DFT (PBEsol) predicts that a Pb dopant on an In site (site 2 of 4) in In5Rh (Pmma) (on 1 of 20 sublattice sites) has a substitution energy of 0.12 eV.